Q: What does PBEsol+U give for Ni$_{2}$SnO$_{4}$ (Fd-3m, cubic)?
A: The magnetization M is 0.57 μ_B/atom.

Task: estimate the hybrid DFT (HSE06) result for Hg replacing Al ($\mathrm{Hg_{Al}}$) (next to 3 P and 1 Si) in AlSiP (P3m1, trigonal) (on 1 of 18 sublattice sites).
Answer: computed maximum gap around the Fermi energy 1.307 eV and computed E$_{gap}$ (HOMO-LUMO) 0.000 eV

Q: What does DFT (LDA) give for a neutral Mg vacancy ($\mathrm{V_{Mg}}$) in ordered Ba$_{0.5}$Sr$_{0.5}$Mg$_{2}$ (F-43m, cubic) (supercell size: 24 atoms)?
A: The N(E) within ~0.4 eV of E$_{F}$ is 0.820 states/eV per atom.

Task: estimate the rVV10 result for a two-dimensional crystal of V$_{2}$Se (P4/nmm, tetragonal) (3-layer slab).
Answer: N(E) within ~0.2 eV of E$_{F}$ 0.873 states/eV per atom

Q: What does DFT (LDA) give for As replacing Te ($\mathrm{As_{Te}}$) in Ag$_{2}$CdSiSe$_{2}$Te$_{2}$ (Fmm2, orthorhombic) (on 1 of 8 sublattice sites)?
A: The computed E$_{gap}$ (HOMO-LUMO) is 0.000 eV.

Q: What does hybrid DFT (HSE06) give for the (001) face of CrB-type MnB (d$_{slab}$ = 13.2 Å)?
A: The magnetization M is 1.35 μ_B/atom.

Task: estimate the EV93 result for Cs$_{2}$AuCuSe$_{2}$ (C2/m, monoclinic).
Answer: computed maximum gap around the Fermi energy 1.711 eV and computed E$_{gap}$ (HOMO-LUMO) 1.711 eV

Q: What does N12 give for the (10-10) face of Hf$_{3}$Co$_{2}$Au$_{3}$ (P-62m, hexagonal) (d$_{slab}$ = 18.0 Å) (remark: doubtful: it includes the strain energy of another functional's geometry)?
A: The E$_{surf}$ is 2.40 J/m2.

Q: What does PBEsol+DMFT give for As replacing Fe ($\mathrm{As_{Fe}}$) in L10 NiFe (on 1 of 16 sublattice sites)?
A: The maximum dynamically screened moment of a d shell in the paramagnetic state is 2.281 μB and the largest instantaneous d-electron local moment is 2.610 μB.

Task: estimate the MACE-MPA-0+D3(BJ) (machine-learned potential) result for CuC$_{4}$NH$_{3}$I (P-1, triclinic) (remark: without LO-TO splitting).
Answer: ω$_{max}$(Γ) 3123 cm^-1

Task: estimate the hybrid DFT (HSE06) result for Fe replacing Sn ($\mathrm{Fe_{Sn}}$) in alpha-SnO (P4/nmm, tetragonal) (on 1 of 16 sublattice sites) (remark: doubtful: it includes the strain energy of another functional's geometry).
Answer: energy of substitution -0.29 eV

Task: estimate the rVV10 result for a two-dimensional crystal of ZrOTe (P4/nmm, tetragonal) (layer number N = 1).
Answer: electron band mass 1.37 m_e

Task: estimate the MS-PBEl result for F replacing N ($\mathrm{F_{N}}$) in Ti$_{2}$ZnN MAX phase (on 1 of 8 sublattice sites).
Answer: N(E) within ~0.4 eV of E$_{F}$ 0.509 states/eV per atom

Task: estimate the r2SCAN+D3(BJ) result for Si substituting for C (site 2 of 2) in Zr5NbC6 (C2/m) (1 in 18).
Answer: N(E) within ~0.4 eV of E$_{F}$ 0.207 states/eV per atom

Task: estimate the DFT (r2SCAN) result for SrZn$_{2}$GaGe (Fmm2, orthorhombic).
Answer: unit-cell edge length a 6.069 Å, lattice constant b 6.080 Å, c lattice constant 10.87 Å, density 5.977 g/cm^3, ⟨d$_{NN}$⟩ 2.701 Å and mean bond length at the Ge site for 5-fold coordination 2.595 Å

Q: What does r2SCAN+rVV10 give for a neutral Cd vacancy ($\mathrm{V_{Cd}}$) in ordered Pb$_{2}$CdSe$_{2.5}$Te$_{0.5}$ (P-3m1, trigonal) (relative to the pure elements, supercell of 36 atoms) (remark: doubtful)?
A: The E$_{f}$ is 2.21 eV.

Task: estimate the DFT-PBEsol result for the (110) face of Ti$_{2}$MoAl (P4/mmm, tetragonal) (d$_{slab}$ = 9.1 Å).
Answer: work function 4.63 eV

Q: What does HSEsol give for a neutral N vacancy (next to 4 Sc and 2 Ti) in Sc5Ti3N8 (R-3m) (32-atom cell)?
A: The N(E) within ~0.4 eV of E$_{F}$ is 0.226 states/eV per atom.

Task: estimate the DD-r2SCANH result for a neutral Te vacancy ($\mathrm{V_{Te}}$) (site 2 of 2) in ordered BaSe$_{0.25}$Te$_{0.75}$ (Cmmm, orthorhombic) (supercell size: 32 atoms) (remark: doubtful).
Answer: computed maximum gap around the Fermi energy 1.195 eV

Q: What does SevenNet-0 (machine-learned potential) give for ordered Ba$_{2}$Sr$_{0.75}$Ca$_{0.25}$NBi (I4/mmm, tetragonal)?
A: The compression modulus is 41 GPa.

Q: What does DFT (r2SCAN) give for a neutral Hf vacancy ($\mathrm{V_{Hf}}$) in HfZr$_{4}$Ag (P4/mmm, tetragonal) (supercell size: 24 atoms)?
A: The N(E) within ~0.4 eV of E$_{F}$ is 1.064 states/eV per atom.

Task: estimate the DFT-PBEsol result for a (010) slab of NbW$_{2}$Mo (≈9-Å-thick layer, indices in the ordered crystal's lattice basis).
Answer: unit-cell edge length a 3.168 Å, lattice constant b 9.012 Å, ⟨d$_{NN}$⟩ 2.678 Å and thickness excluding van der Waals radii 6.728 Å

Task: estimate the DFT-PBEsol result for Nb2CN (Cmc21).
Answer: N(E) within ~0.2 eV of E$_{F}$ 0.504 states/eV per atom

Task: estimate the DFT (r2SCAN) result for AgNi$_{2}$GaF$_{8}$ (Cmmm, orthorhombic).
Answer: maximum atom-resolved spin moment 1.758 μB

Q: What does DFT (LDA) give for the (100) face of K$_{2}$PtAs$_{2}$ (Cmcm, orthorhombic) (d$_{slab}$ = 12.6 Å) (remark: doubtful: it includes the strain energy of another functional's geometry)?
A: The E$_{surf}$ is 0.39 J/m2.

Task: estimate the hybrid DFT (HSE06) result for the (010) face of SrAu$_{2}$SnS$_{4}$ (I222, orthorhombic) (d$_{slab}$ = 15.2 Å).
Answer: computed smallest valence-to-conduction band gap at the same k-point 2.136 eV

Q: What does r2SCAN+rVV10 give for the (10-10) surface of BaLa2Se3 (P-3m1) (7.5 Å film)?
A: The E$_{surf}$ is 1.29 J/m2.

Q: What does DFT-PBEsol give for Si replacing Cu ($\mathrm{Si_{Cu}}$) in T′-phase La$_{2}$CuO$_{4}$ (on 1 of 5 sublattice sites)?
A: The energy of substitution is -4.09 eV.

Task: estimate the hybrid DFT (HSE06) result for a neutral O vacancy ($\mathrm{V_{O}}$) (2-fold site) in NaBi$_{2}$TaO$_{6}$ (R3, rhombohedral) (supercell size: 40 atoms).
Answer: computed maximum gap around the Fermi energy 2.023 eV and computed E$_{gap}$ (HOMO-LUMO) 2.023 eV

Q: What does hybrid DFT (HSE06) give for Zn replacing Al ($\mathrm{Zn_{Al}}$) (site 1 of 2) in Sc$_{9}$Al$_{3}$O$_{2}$ (P-3m1, trigonal) (on 1 of 6 sublattice sites) (remark: doubtful: it includes the strain energy of another functional's geometry)?
A: The energy of substitution is 0.38 eV.

Q: What does hybrid DFT (HSE06) give for SrCu$_{2}$Se$_{2}$ (P-3m1, trigonal)?
A: The computed smallest valence-to-conduction band gap at the same k-point is 1.659 eV.

Task: estimate the DFT (LDA) result for Sn$_{2}$Te$_{2}$Se (R-3m, rhombohedral).
Answer: mean atomic volume 28.3 A^3/atom